Calculated properties

With RPBE, we obtain for Mn at the Σ5 (001) twist grain boundary in fcc Rh (one solute atom per 0.72 nm²) (remark: the same calculation in r2SCAN missed its lab check) a lowest segregation energy, referenced to a substitutional site in bulk Rh (negative values favour segregation) of -0.08 eV.